Simulation summary

We ran r2SCAN on the Si→C substitution at the coincident-site-lattice interface of C54 TiSi2(001) and TiN(111) with N termination (lowest-energy site, 1 solute per 1.38 nm², 7:19 surface-cell match, 4.2° rotation, TiN strained -3.1% and -3.6%, a < b < c setting) (remark: an idealized interface, with no sites tried inside the TiN) and found that its shortest C-Si distance from the solute is 1.85 Å, its shortest C-Ti distance from the solute is 2.38 Å, its Q_Bader(C solute) is -2.69 e and its volume of the Voronoi polyhedron around the C solute is 11.1 Å3.